Calculated properties

Crystal & Space group & Functional & Powder SHG coefficient [pm/V] & Largest nonlinear optical coefficient d with fundamental and second harmonic polarised in the same direction [pm/V] & Miller's rule coefficient Δ [pm/V] \\
\hline
InAs$_3$O$_9$ & No. 9 & r²SCAN & 1.50 & 2.12 & 0.183 \\
Rb2S5 & P212121 & r²SCAN & 1.77 & 2.42 & 0.070 \\
Bi$_2$Y$_2$O$_7$ & No. 8 & r²SCAN & 9.13 & 14.1 & 0.134 \\
AlCuTeSe & No. 9 & r²SCAN & 16.9 & 30.3 & 0.052 \\
AlInZnTe$_3$Se & No. 1 & r²SCAN & 51.2 & 85.6 & 0.166 \\
AgAuAl2Te4 & I-42m & r²SCAN & 48.8 & 66.6 & 0.100 \\
B3 H12 K1 Zn1 & R3, No. 146 & r²SCAN & 0.49 & 0.70 & 0.247 \\
Ga3AlN4 & Cm & r²SCAN & 1.48 & 1.99 & 0.022 \\